DFT results

r2SCAN+rVV10 predicts that ordered SnSe₀.₈₇₅S₀.₁₂₅ (P1) has a volume per atom of 27 A^3/atom.